Computed values

r2SCAN predicts that interstitial B in α-quartz SiO2 [P3221] (charge +3, C2 symmetry, local vibrational mode: the 4th highest of 4, in a phonon gap) (remark: its lab check passed, but had no case like this; may lie within the host's longitudinal optical band) has an isotope shift of the harmonic wavenumber (¹⁰B in place of ¹¹B at the defect's B) of 18.7 cm-1.
r2SCAN predicts that the complex formed by interstitial C and a N interstitial defect in 4H-SiC (4H polytype, charge +1, Cs symmetry, local vibrational mode: the highest of 5) has an isotope shift of the harmonic wavenumber (¹³C in place of ¹²C at the defect's C) of -38.1 cm-1 and an isotope shift of the harmonic wavenumber (¹³C in place of ¹²C at a C 1.34 Å from the defect's C) of -17.3 cm-1.
r2SCAN predicts that C on O's site next to Mg on Al's site in α-Al2O3 [R-3c] (charge +1, C1 symmetry, local vibrational mode: the only one) (remark: its lab check passed, but had no case like this; may lie within the host's longitudinal optical band) has an isotope shift of the harmonic wavenumber (¹³C in place of ¹²C at the defect's C) of -18.9 cm-1.
r2SCAN predicts that interstitial N in wurtzite GaN [P63mc] (charge -1, Cs symmetry, local vibrational mode: the highest of 5, mainly a stretch of N-N) has an isotope shift of the harmonic wavenumber (¹⁵N in place of ¹⁴N at the defect's N) of -15.5 cm-1 and an isotope shift of the harmonic wavenumber (¹⁵N in place of ¹⁴N at an N 1.45 Å from the defect's N) of -19.3 cm-1.
r2SCAN gives the complex formed by Si-site C and Si-site Mg in beta-Si3N4 (charge 0, C1 symmetry, local vibrational mode: the 4th highest of 4 found about its light atoms, mostly of atoms other than the defect's C, in a phonon gap) (remark: its lab check passed, but had no case like this; further local modes may be missing; may lie within the host's longitudinal optical band) an isotope shift of the harmonic wavenumber (¹³C in place of ¹²C at the defect's C) of -0.8 cm-1.
r2SCAN predicts that Mg on Hf's site next to N on O's site in monoclinic HfO2 [P21/c] (charge 0, at a 3-fold site of O, C1 symmetry, local vibrational mode: the only one, mainly a stretch of O-N) (remark: its lab check passed, but had no case like this) has an isotope shift of the harmonic wavenumber (¹⁵N in place of ¹⁴N at the defect's N) of -19.1 cm-1 and an isotope shift of the harmonic wavenumber (¹⁸O in place of ¹⁶O at an O 1.39 Å from the defect's N) of -25.4 cm-1.
r2SCAN gives the complex formed by a substitutional C atom and a H interstitial defect in Si-I (charge 0, C3v symmetry, local vibrational mode: the 3rd highest of 4, 2-fold degenerate) an isotope shift of the harmonic wavenumber (D in place of the defect's H) of -38.7 cm-1, a harmonic H/D wavenumber ratio (D in place of the defect's H) of 1.065 and an isotope shift of the harmonic wavenumber (¹³C in place of ¹²C at the defect's C) of -17.1 cm-1.
r2SCAN predicts that the complex formed by In-site Ga and O-site N in bixbyite In2O3 (charge -1, C1 symmetry, local vibrational mode: the only one) (remark: its lab check passed, but had no case like this) has an isotope shift of the harmonic wavenumber (¹⁵N in place of ¹⁴N at the defect's N) of -18.9 cm-1.